Computed values

We ran hybrid DFT (HSE06) on Cl in an interstitial site at the interface between MoSi2(001) and the Si(110) substrate (areal density 1.59 × 10¹⁴ cm⁻²) (remark: another sort of site lies lower; the contact is strongly strained; a lone dopant may differ; an idealized interface; the same calculation in r2SCAN failed its lab check) and found that its dopant segregation energy (interface minus Si bulk) is -2.19 eV, its dopant energy at the interface relative to that in bulk MoSi2 is -6.98 eV and its energy to move the dopant from the silicon interior to the MoSi2 interior is 4.79 eV.
We ran r2SCAN+rVV10 on P4/nmm BaHfN2(001) on Fd-3m ZnGa2O4(100) and found that its closest atomic contact across the interface is 1.89 angstrom and its interface dipole barrier is -3.03 eV.